Computed values

Q: What does r2SCAN+rVV10 give for Se₀.₅₁Te₀.₄As₀.₀₉ glass (remark: a learned potential made the glass; this method failed its lab check; its conductivities tend to be low)?
A: The κ_AF(300 K) is 0.136 W/(m K) and the thermal diffusivity a (T = 300 K) is 0.111 mm²/s.

Q: What does r2SCAN+rVV10 give for amorphous Ge28Si20Te30Se22 (remark: a learned potential made the glass; this method failed its lab check; its conductivities tend to be low)?
A: The κ_AF(300 K) is 0.154 W/(m K) and the thermal diffusivity a (T = 300 K) is 0.119 mm²/s.

Task: estimate the r2SCAN+rVV10 result for C-Si glass (44 at.% Si, balance C, ρ = 2.537 g/cm³) (remark: a learned potential made the glass; the glass is under strong stress; this method failed its lab check; its conductivities tend to be low).
Answer: κ_AF(300 K) 1.21 W/(m K) and thermal diffusivity a (T = 300 K) 0.614 mm²/s

Q: What does r2SCAN+rVV10 give for Sb₀.₅₉Te₀.₂₈Si₀.₀₈Se₀.₀₅ glass (remark: a learned potential made the glass; this method failed its lab check; its conductivities tend to be low)?
A: The κ_AF(300 K) is 0.147 W/(m K) and the thermal diffusivity a (T = 300 K) is 0.122 mm²/s.